## low-density amorphous structure of InGaZnO$_4$ at 5.53 grams per cubic centimetre, H atom (neighbours Zn at 1.75 Å (which has 2 O), In at 1.80 Å (5 O); nearest O at 2.67 and 2.70 Å) at an O vacancy holding one H (charge -1; as H on metal; the missing O was bonded to 2 In, 1 Ga and 1 Zn; nearest metals Zn at 1.6 Å, In at 2.0 Å, In at 2.7 Å, Ga at 3.3 Å and Zn at 3.4 Å)
HSE06 on r2SCAN geometries results
remark: such values missed their lab check, which had only other elements; a learned potential made the glass; metals trap two of the electrons, and in HSE06 such forms are almost never as stable as charge +1; includes a lasting rearrangement of the glass
electric quadrupole coupling constant C_Q of the ²H nucleus: 0.061 MHz
asymmetry parameter of the nuclear quadrupole interaction: 0.34